Computed values

| compound | case | functional | remark | wave number (harmonic) [cm-1] | harmonic vibrational frequency upon H-to-D isotopic substitution [cm-1] |
|---|---|---|---|---|---|
| amorphous SiO2 with 4.1 OH per nm² | band of the Si-O stretch of OH bonded to Hf and Si (one mode per cell) at the reacting site after the step O-H* + O-Hf(OH)3* → (O)2Hf(OH)2* + H2O (earlier: HfCl4 binds at O-H and loses Cl as HCl, then H2O replaces the grafted group's Cl with OH, releasing HCl (three times)), 1.5 nm² cell | r2SCAN+rVV10 | such values missed their lab check in r2SCAN+rVV10; one small patch, and a learned potential made the glass; the product may have lower forms | 868 | 883 |